DFT results

Q: What does r2SCAN give for the (010) surface of Au5Cu (Cmmm) (12.2 Å film)?
A: The work function is 4.92 eV.